First-principles data

Within LAK on r2SCAN geometries, an In atom (bonded to 5 O; to 6 O without the defect; 3.43 Å from the defect) at an O vacancy holding two H (charge 0; as two H on metals; the missing O was bonded to 1 In, 1 Ga and 2 Zn; nearest metals Ga at 1.9 Å, Zn at 2.1 Å, Zn at 3.1 Å, In at 3.3 Å and In at 3.4 Å) in amorphous InGaZnO4 quenched at 270 K/ps (remark: such values missed their lab check, which had only other elements; a learned potential made the glass; includes a lasting rearrangement of the glass) is found to have a quadrupole coupling C_Q of ¹¹⁵In of 265 MHz.